Compound; Case; Method; Remark; Result
α-cristobalite SiO2(101) with 2.4 OSiMe3 and 2.4 OH per nm²; "O atom (in O4Ru; bonded to Ru; accepting an H bond from O; one of 2 alike) of reacted RuO4 (turned into CH3O4Ru (with CH3 from the slab, on Si)), coverage 0.61 per nm²"; r2SCAN ΔSCF on r2SCAN+rVV10 geometries; "not checked against measurements; one of several forms of this termination; other products may be lower"; O 1s initial-state shift vs. Ru-bound O in RuO4(g) -0.95 eV
amorphous Al2O3 with 7.2 OH per nm²; O atom (bonded to C, and to Al of the surface) of intact adsorbed MeCHO, coverage 0.90 per nm²; r2SCAN ΔSCF on r2SCAN+rVV10 geometries; "not checked against measurements; one small patch, and a learned potential made the glass; the surface is metastable, as it has a lower form; at best metastable, as a reacted form is lower"; initial-state part of the O 1s shift (relative to O bonded to C in gaseous MeCHO) 1.82 eV